Simulation summary

Formula	Symmetry	Functional	Remark	Top optical phonon [cm-1]
Ni₄SnSb	No. 99	HSE06	without LO-TO splitting	243